| crystal | space group | case | method | remark | ΔE_sub [eV] |
|---|---|---|---|---|---|
| TlInP2 | Cm | Cd substituting for In, under -2% of biaxial strain in the (11-20) plane ({110} on the underlying cubic axes), 1 in 9 | WC | doubtful: it includes the strain energy of another functional's geometry | 0.87 |
| bcc iron | Im-3m | Ni_{Fe} defect, 1 in 32 | PET-OMat-S (machine-learned potential) | - | 0.10 |
| ScTaC2 | R-3m | O_{C} defect, 1 in 14 | GGA-PBE | - | -4.41 |
| WMo2ReS8 | Pmm2 | Bi_{Mo} defect (site 2 of 2), 1 in 4 | PET-OMat-S (machine-learned potential) | doubtful: it includes the strain energy of another functional's geometry | 6.25 |
| Mo2SeTe3 | P3m1 | Br_{Se} defect, 1 in 4 | SevenNet-l3i5+D3(BJ) (machine-learned potential) | - | 0.29 |
| In2GaP2Bi | P3m1 | Ge_{Bi} defect, 1 in 4 | DFT-LDA | doubtful: it includes the strain energy of another functional's geometry | -0.34 |
| Hf4InAlC2 | P-6m2 | Zn_{In} defect, 1 in 4 | SevenNet-l3i5 (machine-learned potential) | - | 0.49 |
| Mg2SSe | C2/m | P_{S} defect, under -2.4% of biaxial strain in the (11-20) plane ({110} on the underlying cubic axes), 1 in 9 | DFT-LDA | doubtful | 3.19 |
| Ge2SiN4 | Pm | Al_{Ge} defect (site 3 of 4), 1 in 12 | GGA-PBE | - | -1.32 |
| hexagonal niobium diboride | - | Zr_{Nb} defect, 1 in 8 | r²SCAN | - | -0.90 |
| normal spinel nickel aluminate | - | Sb_{Ni} defect, 1 in 4 | GGA-PBEsol | - | 0.66 |
| B3 aluminum phosphide | - | Se_{P} defect, 1 in 27 | PBE+D3(BJ) | doubtful: it includes the strain energy of another functional's geometry | 0.37 |
| chalcopyrite cadmium silicon arsenide | - | In_{Cd} defect, 1 in 8 | GGA-PBE | - | 0.64 |
| CuPt-ordered InGaSb2 | R3m | Zn substituting for Ga, 1 in 7 | GGA-PBEsol | - | 0.33 |
| GaTeCl | - | Sn substituting for Ga in a sheet, 1 in 12 | SevenNet-l3i5 (machine-learned potential) | - | 0.65 |
| rock-salt AlAs | Fm-3m | Si substituting for As, 1 in 27 | DFT-LDA | doubtful: it includes the strain energy of another functional's geometry | 1.31 |
| SnSSe | P3m1 | P substituting for Se (site 2 of 3), 1 in 12 | PBEsol+D3(BJ) | doubtful: it includes the strain energy of another functional's geometry | 1.76 |
| Sc2AlN3 | Immm | Ti_{Sc} defect, 1 in 10 | PET-OMAD-S (machine-learned potential) | - | 0.29 |
| BaAlGe | P-6m2 | Zn_{Al} defect, under +2.25% of biaxial strain in the (0001) plane (on the ordered crystal's own axes), 1 in 8 | PET-OMat-S (machine-learned potential) | - | -0.16 |
| beta-yttrium disilicate | - | Al_{Si} defect, 1 in 6 | MACE-MPA-0 (machine-learned potential) | - | 1.33 |
| SbBN2 | P-3m1 | O substituting for N (next to 3 Sb), 1 in 16 | DFT-LDA | doubtful: it includes the strain energy of another functional's geometry | -2.81 |
| Si6CGe5 | P3m1 | Al substituting for Si (site 6 of 6), 1 in 18 | SevenNet-l3i5 (machine-learned potential) | - | 0.16 |
| Sn2Si3C5 | P3m1 | P_{C} defect (site 5 of 5), 1 in 15 | PET-OMat-S (machine-learned potential) | - | 0.05 |
| hcp Li | P63/mmc | Cd substituting for Li, 1 in 48 | GGA-PBEsol | - | -0.68 |